## Zr6MnRu3Ga2O2 in R-3m
r2SCAN results
formation enthalpy: -1.3 eV/atom

## MgV2Se4 in P2_1/m
r²SCAN+rVV10 results
formation enthalpy: -1.1 eV/atom